Q: What does ωB97M-V/SMD//B3LYP-D4 give for TS3 (aqueous Ge–O cleavage by HF2⁻, Ge(OH)F2-OGe(OH)3 cluster model of GeO2) (3 further explicit waters, etchant at 1 mol/L, associative path; at this point: Ge-O breaks)?
A: The Ge-O Wiberg bond order (bond to the leaving group) is 0.67, the intrinsic atomic orbital charge on the central Ge is 1.84 e and the intrinsic atomic orbital charge on the leaving O is -0.92 e.

Task: estimate the ωB97M-V/SMD//B3LYP-D4 result for the intermediate in the aqueous cleavage of the Ge-O bond of Ge(GeH3)(OH)2-OGeH3 (a cluster model of germanium's native oxide) by OH⁻ (3 further explicit waters, etchant at 1 mol/L, associative path; at this point: adduct).
Answer: Ge-O Wiberg bond order (bond to the leaving group) 0.49, intrinsic atomic orbital charge on the central Ge 1.34 e and intrinsic atomic orbital charge on the leaving O -0.92 e

Task: estimate the ωB97M-V/SMD//B3LYP-D4 result for the fourth transition state in the aqueous cleavage of the Ge-O bond of Ge(GeH3)(OH)2-OGeH3 (a cluster model of germanium's native oxide) by HF (3 further explicit waters, etchant at 1 mol/L, associative path; at this point: Ge-O breaks).
Answer: Ge-O Wiberg bond order (bond to the leaving group) 0.12, intrinsic atomic orbital charge on the central Ge 1.38 e and intrinsic atomic orbital charge on the leaving O -0.82 e

Q: What does ωB97M-V/SMD//B3LYP-D4 give for the fifth intermediate in the aqueous cleavage of the Ge-O bond of Ge(OH)F2-OGe(OH)3 (a cluster model of GeO2) by HF2⁻ (3 further explicit waters, etchant at 1 mol/L, associative path; at this point: adduct)?
A: The Ge-O Wiberg bond order (bond to the leaving group) is 0.39, the intrinsic atomic orbital charge on the central Ge is 1.84 e and the intrinsic atomic orbital charge on the leaving O is -0.79 e.

Task: estimate the ωB97M-V/SMD//B3LYP-D4 result for the third transition state in the aqueous cleavage of the Ge-O bond of Ge(OH)3-OSiH3 (a cluster model of SiGe's oxide) by oxalic acid (3 further explicit waters, etchant at 1 mol/L, associative path; at this point: Ge-O forms and 3 H transfers).
Answer: Ge-O Wiberg bond order (bond to the leaving group) 0.66, intrinsic atomic orbital charge on the central Ge 1.71 e, intrinsic atomic orbital charge on the leaving O -1.00 e and Ge-O Wiberg bond order (forming bond) 0.20

Task: estimate the ωB97M-V/SMD//B3LYP-D4 result for the second intermediate in the aqueous cleavage of the Ge-O bond of Ge(OH)F2-OSiH3 (a cluster model of SiGe's oxide) by OH⁻ (3 further explicit waters, etchant at 1 mol/L, associative path; at this point: adduct).
Answer: Ge-O Wiberg bond order (bond to the leaving group) 0.70, intrinsic atomic orbital charge on the central Ge 1.80 e and intrinsic atomic orbital charge on the leaving O -0.98 e

Q: What does ωB97M-V/SMD//B3LYP-D4 give for the third transition state in the aqueous cleavage of the Ge-O bond of Ge(OH)3-OSiH3 (a cluster model of SiGe's oxide) by water (6 further explicit waters, in pure water, associative path; at this point: H transfer)?
A: The Ge-O Wiberg bond order (bond to the leaving group) is 0.42, the intrinsic atomic orbital charge on the central Ge is 1.72 e and the intrinsic atomic orbital charge on the leaving O is -0.89 e.